Simulation summary

The etch step (*O)2SiF2 + CF3(g) → (*O)SiF2(CF3) + *O• (CF3• breaking the Si-O back bond, from the Si side) on α-quartz SiO2(0001) surface with a coverage of 9.7 F per nm² (1.44 nm² surface cell) was studied in r2SCAN+rVV10, where its Si-C separation at the saddle point (bond formed in the reaction) equals 1.93 Å, its Si-O separation at the saddle point (bond broken in the reaction) equals 2.17 Å and its lower-bound estimate of the imaginary harmonic frequency at the transition state equals 47 1/cm.